Computed values

alpha-calcium fluoride, migration of the cobalt interstitial, path: the lowest for long-range travel, charge +1 | r2SCAN meta-GGA (remark: the supercell may bias an open shell's anisotropy; not checked against measurements) | lowest slope of migration energy vs. tensile biaxial strain in the (001) plane among hop orientations -127 meV/% | maximum ∂E_m/∂ε_biax over orientations, (001) plane, tensile strain positive -90 meV/% | minimum strain derivative of the migration barrier over orientations, uniaxial stress along [110] (tensile strain positive) -112 meV/% | largest (most positive) strain coefficient of the migration energy among orientations, under uniaxial tension along [110] 65 meV/%